According to PET-OMat, by classical dynamics at 300 K, Fe7Ir in Im-3m (temperature: 1600) has a linear CTE at room temperature (MD, universal potential) of 11.7 ppm/°C.

According to PET-OMat, by classical dynamics at 300 K, Sr12Zn2Co6O25 in C2/m (temperature: 1200) has a linear CTE at room temperature (MD, universal potential) of 21.5 ppm/°C.